We ran PBE0-D3(BJ)//ωB97X-D3(BJ) on the gas-phase dissociative ionization e⁻ + RuOCl4 → RuCl4⁺ + O + 2 e⁻ (remark: not checked against measurements) and found that its thermodynamic threshold energy at 0 K is 12.58 eV.
When an ordered monolayer of the amine C8H19N (R-NH2 → RNH2*, R = octyl) on bare ($\bar{1}$11) surface of the monoclinic polymorph of HfO$_{2}$ (2.29 molecules per nm², 1 per cell) is calculated with BEEF-vdW on rev-vdW-DF2 geometries (remark: this kind of calculation missed its lab check; such changes were mostly too negative), the work function shift ΔΦ on coating (vacuum-level step, excluding band bending) is -1.50 eV.
When the second transition state in the aqueous cleavage of the Si-O bond of Si(OSiH3)2F-OSiH3 (a cluster model of SiO2) by OH⁻ (3 further explicit waters, etchant at 1 mol/L, associative path; at this point: Si-O breaks) is calculated with ωB97M-V/SMD//B3LYP-D4, the Wiberg index of the scissile Si–O bond to the leaving group is 0.17, the intrinsic atomic orbital partial charge on the central silicon atom is 1.95 e and the IAO partial charge of the leaving oxygen atom is -1.03 e.
We ran DFT (r2SCAN) on a Ga atom (neighbours O at 1.78, 1.82 and 1.83 Å; nearest metal Ga at 3.18 Å; 2.06 Å from the defect) at an O vacancy (charge +1; the missing O was bonded to 3 Ga; nearest metals Ga at 1.7 Å, Ga at 2.1 Å, Ga at 2.4 Å, Ga at 3.4 Å and In at 3.6 Å) in non-crystalline In–Ga–Zn oxide with [In]:[Ga]:[Zn] = 1:4:1 (remark: a learned potential made the glass; this form is never the stable one in HSE06) and found that its local s spin magnetization inside the PAW sphere is 0.045 electrons, its α minus β p-electron population in the atom's PAW sphere is 0.058 electrons and its d-projected spin population within the atomic PAW sphere is 0.008 electrons.
We ran harmonic transition-state theory on r2SCAN+rVV10//rev-vdW-DF2 on dissociation of adsorbed Al(C$_{2}$H$_{5}$)$_{2}$I into Al(C$_{2}$H$_{5}$)$_{2}$* and I* on Al-terminated Al$_{3}$Ta(110) (remark: the same calculation in rev-vdW-DF2 missed its lab check on barriers) and found that its log10 of the rate constant of the forward reaction in s⁻¹ at 200 °C is 9.2, its log10 of the rate constant of the forward reaction in s⁻¹ at 300 °C is 9.7, its log10 of the rate constant of the forward reaction in s⁻¹ at 400 °C is 10.1, its base-10 logarithm of the per-site reverse rate constant in s⁻¹ at 300 °C and unit coverages is 12.2 and its log10 of the fraction of gas-phase collisions with the surface that lead to reaction at 300 °C is 0.0.
We ran HSE06-D3(BJ)//r2SCAN+rVV10 on the reaction Zr* + F* + H2(g) → ZrH* + HF(g) at a top Zr atom (originally bonded to 6 F) on β-ZrF4(100) (1.54 nm² cell) (remark: not checked against measurements) and found that its ligand-uptake reaction energy is 2.09 eV.
When the reaction Hf(NMe2)4 → C8H23HfN4* + H* (by C-H scission; Hf(NMe2)4 = tetrakis(dimethylamido)hafnium) at a full inhibitor layer of diethyl sulfide (bound by Et2S → C4H9S* + ½ H2; 2.7 per nm²), less one molecule per cell, on bare Cu(111) (1.48 nm² cell) is calculated with r2SCAN+rVV10 (remark: not checked against measurements), the energy of the transition state with respect to the separated reactants is 0.05 eV, the activation energy from the adsorbed state is 1.09 eV and the adsorbed-product state energy with respect to the isolated reactants is -0.39 eV.
When PdY (Cmcm, no. 63) is calculated with RPBE + Boltzmann transport (remark: the same calculation in r2SCAN missed its lab check), the phonon-limited electron mean free path at 295 K along the a axis, calculated as ρλ divided by the phonon-limited resistivity is 8.67 nm, the λ$_{b}$ at 295 K, electron mean free path from (ρλ)_b/ρ$_{ph}$,b is 9.15 nm, the electron mean free path in the c direction at 295 K, as the ρλ product over the electron-phonon resistivity is 8.66 nm, the current-weighted electron mean free path along the a axis at 295 K is 9.64 nm, the current-weighted electron mean free path along the b axis at 295 K is 9.57 nm and the c-axis electron mean free path at 295 K (current-weighted average) is 9.22 nm.
We ran PBE0-D3(BJ)//ωB97X-D3(BJ) on the gas-phase dissociative electron attachment e⁻ + TaCl4(dmae) → TaCl3(dmae)⁻ + Cl (dmae: 2-dimethylaminoethoxo) (remark: not checked against measurements) and found that its thermodynamic threshold energy at 0 K is 2.99 eV.
We ran PBEsol ΔSCF on r2SCAN+rVV10 geometries on a C atom (bonded to 3 H and N; one of 4 alike) of intact adsorbed SiMe2(NMe2)2 on dehydrated amorphous SiO$_{2}$ surface exposing strained silicon atoms and bearing 1.4 free OH groups per square nanometer (coverage 0.69 per nm²) (remark: its lab check passed, but had no case like this; one small patch, and a learned potential made the glass; the surface is metastable, as it has a lower form) and found that its C 1s BE (vs. E$_{vac}$ of the adsorbate-free surface, one-point calibration to experiment) is 291.78 eV.
When [WO$_{2}$(C$_{2}$H$_{4}$NO$_{2}$)(OH)$_{2}$]⁻(aq) (octahedral, singlet, ligand bound by 1 amine N and 1 carboxyl O; ligand, in any protonation state: glycinate) is calculated with B3LYP-D4/C-PCM with 12 explicit outer waters, the average W–O(carboxyl) bond length is 2.164 Å, the mean length of the W–N bonds to the ligand's amine donors is 2.361 Å, the average W=O bond length is 1.763 Å, the average W–O distance to the hydroxo ligands is 1.946 Å, the number of H-bonds donated by the solute to the outer waters is 3 and the number of hydrogen bonds accepted from outer-sphere water molecules is 7.
When dissociative ionization of gaseous AlI$_{3}$ into AlI$_{2}$ + I⁺ + 2 e⁻ by electron impact is calculated with PBE0-D3(BJ)//ωB97X-D3(BJ) (remark: not checked against measurements), the thermodynamic threshold energy at 0 K is 13.64 eV.
When ion-pair production in the gas phase (e + SiH(OH)$_{3}$ → Si(OH)$_{3}$⁺ + H⁻ + e) is calculated with r2SCAN-D4//ωB97X-D3(BJ) (remark: not checked against measurements), the thermodynamic threshold energy at 0 K is 10.06 eV.
We ran DFT (r2SCAN) on migration of the H interstitial in anatase O$_{2}$Ti (I4$_{1}$/amd, no. 141) (path: the lowest for long-range travel within one plane, charge +1) (remark: a rival form or path lies close; not checked against measurements) and found that its activation energy for migration under hydrostatic strain, volume change -1.5% is 0.505 eV, its activation energy for migration under hydrostatic strain, volume change +1.5% is 0.481 eV, its activation energy for migration under -2% biaxial strain in the (001) plane is 0.562 eV, its activation energy for migration under +2% biaxial strain in the (001) plane is 0.416 eV, its E$_{m}$ under [100] uniaxial stress at -1% strain (most favourable orientation) is 0.503 eV and its E$_{m}$ under [100] uniaxial stress at +1% strain (most favourable orientation) is 0.474 eV.
When bismuth-doped SnO$_{2}$ (space group P42/mnm) with 6.25% of the tin substituted (1.7×10²¹ dopant atoms/cm³) (periodic array of neutral dopants, at the undoped r2SCAN lattice, no spin-orbit coupling) is calculated with DFT (r2SCAN) (remark: not checked against measurements; its carriers are neither clearly free nor bound; the conduction band edge is ill-defined), the doping-induced shift of the lowest majority-spin CBM sublevel is -0.960 eV, the spectral weight of the lowest sublevel of the split conduction band edge (majority spin) is 61 %, the majority-spin energy shift due to doping of the second-lowest-lying level of the split conduction band bottom is 1.000 eV and the spectral weight of the second-lowest level into which the conduction band edge splits (majority spin) is 38 %.
We ran r2SCAN on HSE06 geometries on Ta on Si's site in beta-Si3N4 (P63/m) (charge 0, spin 1/2, about Cs symmetry, nucleus: Si with 4 N at 1.73 to 1.74 Å, 4.59 Å from the atom with the most spin) and found that its Voronoi spin population of the atom is 0.008 electrons.